Calculated properties

formula  system  theory  remark  core-level Ge 2p binding-energy shift (relative to the same atom without the defect) [eV]
fully strained Si<sub>0.5</sub>Ge<sub>0.5</sub> on Si(001)  Ge atom (bonded to 1 Si at 2.41 Å and 2 Ge at 2.46 to 2.53 Å; 2.0 Å from the defect's centre; 2.0 Å into the Si0.5Ge0.5 from the interface) at a Si vacancy (charge -1; spin moment 1 μB; 0.7 Å into the Si0.5Ge0.5 from the interface) in a stack  PBEsol ΔSCF on HSE06 geometries  atoms' shifts narrowly missed their lab check; one small model of the interface; the mean of any spin-split line  -0.71